alpha-Al2O3 (R-3c), Sb on Al's site, charge +1, spin 1/2, about C3 symmetry, nucleus: Al with 6 O at 1.81 to 1.98 Å, 2.93 Å from the atom with the most spin, mean of 3 alike; DFT-HSE06 (remark: this charge is never the stable one; the isotropic part lacks core polarization); smallest-magnitude principal value of the ²⁷Al hyperfine tensor -3.15 MHz; aluminum-27 A-tensor principal value ranked second by magnitude -4.09 MHz; ²⁷Al principal hyperfine constant A_ii (largest in magnitude) -4.45 MHz